Computed values

1. TaW5Mo (Fmm2), (001) plane strained biaxially by -1.5%: DFT (r2SCAN) density of states within about 0.2 eV of the Fermi level 0.395 states/eV per atom, mean in-plane stress, positive in tension -8.172 GPa